Q: What does DFT-PBEsol give for orthorhombic Nb6Sc2AsP3 (#38)?
A: The formation energy is -0.88 eV per atom.

Q: What does DFT-PBEsol give for TaCoCu2Al4 (P4/mmm)?
A: The density is 7.273 g/cm³, the mean distance to the nearest neighbour is 2.593 Å, the lattice constant a is 4.026 Å, the lattice constant c is 6.688 Å and the mean distance from the Cu site to its 12 nearest neighbours is 2.661 Å.